Compound; System; Method; Remark; Result
single F-for-Ni substitution 3.8 Å under the terminating Si plane of NiSi₂(111); F does not stay on-site when relaxed; RPBE on rescaled rev-vdW-DF2 geometries; the same calculation in rev-vdW-DF2 missed its lab check on pure metals; E_sub (F from HF(g) − ½ H₂(g), Ni to FM bulk Ni) 3.51 eV
single Hf-for-Ta substitution 0.8 Å under the terminating Si plane of TaSi₂(10-12); -; r2SCAN+rVV10 on rescaled rev-vdW-DF2 geometries; the same calculation in rev-vdW-DF2 missed its lab check on pure metals; "substitution energy E_sub (Hf on the Ta site, elemental solid reference states) -0.20 eV; E_segr from a like site at 4.2 Å depth to this site (negative if exothermic) -0.26 eV"
F-doped stepped Mo(321) (one substitutional dopant in the top plane); F does not stay on-site when relaxed; RPBE on rescaled rev-vdW-DF2 geometries; "the same calculation in rev-vdW-DF2 missed its lab check on pure metals; metastable, as the impurity lies lower away from the site"; "incorporation energy of F in place of Mo (F supplied by gaseous HF minus ½ H₂, displaced atom going to crystalline Mo) -1.05 eV; E_segr from a like site at 4.0 Å depth to this site (negative if exothermic) -5.10 eV"
Ag substituting for one Ti atom at a depth of 1.0 Å in Si-terminated C54 TiSi₂(111); a < b < c setting; rev-vdW-DF2; "this method missed its lab check on pure metals; the clean surface is partly reconstructed"; "substitution energy E_sub (Ag on the Ti site, elemental solid reference states) 2.25 eV; E_segr from a like site at 4.7 Å depth to this site (negative if exothermic) -1.17 eV"
Si-terminated MnP-type RhSi(011) with one Si atom replaced by Cl at a depth of 2.6 Å; cell edges b₀ < a₀ < c₀; RPBE on rescaled rev-vdW-DF2 geometries; the same calculation in rev-vdW-DF2 missed its lab check on pure metals; "incorporation energy of Cl in place of Si (Cl supplied by gaseous HCl minus ½ H₂, displaced atom going to crystalline Si) 4.57 eV; E_segr from a like site at 4.2 Å depth to this site (negative if exothermic) 0.59 eV"
Ta in place of one Pd atom in the top plane of the Pd(100) surface; -; RPBE on rescaled rev-vdW-DF2 geometries; the same calculation in rev-vdW-DF2 missed its lab check on pure metals; "substitution energy E_sub (Ta on the Pd site, elemental solid reference states) -1.89 eV; E_segr from a like site at 3.9 Å depth to this site (negative if exothermic) 1.12 eV"
single Hf-for-Nb substitution 1.2 Å under the terminating Si plane of NbSi₂(10-12); -; RPBE on rescaled rev-vdW-DF2 geometries; the same calculation in rev-vdW-DF2 missed its lab check on pure metals; "substitution energy E_sub (Hf on the Nb site, elemental solid reference states) 0.00 eV; E_segr from a like site at 4.1 Å depth to this site (negative if exothermic) -0.33 eV"
Mo substituting for one W atom at a depth of 2.2 Å in W(110); -; RPBE on rescaled rev-vdW-DF2 geometries; the same calculation in rev-vdW-DF2 missed its lab check on pure metals; "substitution energy E_sub (Mo on the W site, elemental solid reference states) -0.04 eV; E_segr from a like site at 4.4 Å depth to this site (negative if exothermic) -0.01 eV"